DFT results

MACE-MPA-0 (machine-learned potential) run on BiCuOTe (P4/nmm), (100) slab, 6.1-Å-thick slab finished: E_surf = 0.3 J/m2
GGA-PBEsol run on Y2Hf2O7 (C2/m), (010) surface, 14.1 Å film finished: E_surf = 1.3 J/m2